Computed values

1. orthorhombic Li₂La₃Al₉ (Immm): r2SCAN E_f -0.41 eV atom⁻¹